Calculated properties

Calculations on gaseous Cr(CO)4(N2)⁻ (doublet, anion of: tetracarbonyl(dinitrogen)chromium) with ωB97X-D3(BJ) yield a highest CO ligand spin population (Hirshfeld) of 0.16 and a Hirshfeld spin population on the dinitrogen ligand of 0.19.